Simulation summary

Sn on Ga's site next to a vacancy of Ga in zinc-blende GaAs (space group F-43m) (charge 0, spin 1, about Cs symmetry, nucleus: As with 4 Ga at 2.45 to 2.48 Å, 4.1 Å from the atom with the most spin, mean of 2 alike) was studied in HSE06 (remark: probably depends on the cell's size), where its arsenic-75 quadrupolar coupling constant C_Q equals 16.1 MHz, its η_Q equals 0.57, its spin density integrated over the atom's Voronoi cell equals 0.047 electrons, its integrated s spin density inside the atomic PAW sphere equals 0.001 electrons and its p contribution to the site's PAW-sphere spin magnetisation equals 0.028 electrons.